Compound & System & Method & Remark & Result \\
\hline
α-cristobalite SiO2(101) with 4.9 single silanols per nm² & reaction O-SiH2I* + H → O-SiH2* + HI (ligand's removal by a hydrogen atom; following O-H* + SiH2I2 → O-SiH2I* + HI; the grafted Si is bonded to one O of the surface), 1.63 nm² cell & RPBE//r2SCAN+rVV10 & not checked against measurements & reaction energy after byproduct desorption, relative to the separated reactants 0.03 eV \\
glassy InGaZnO$_{4}$ & Ga atom (neighbours O at 1.84, 1.86, 1.88 and 1.88 Å; nearest metal In at 2.93 Å; 2.84 Å from the defect) at interstitial H (charge +1; as a hydroxyl; nearest metals Ga at 2.5 Å, Zn at 2.5 Å, Zn at 2.7 Å, Ga at 2.7 Å and Ga at 2.8 Å) & HSE06 on r2SCAN geometries & such values missed their lab check; a learned potential made the glass; includes a lasting rearrangement of the glass & ⁷¹Ga NMR quadrupolar coupling parameter C_Q 19.3 MHz; asymmetry parameter of the nuclear quadrupole interaction 0.46 \\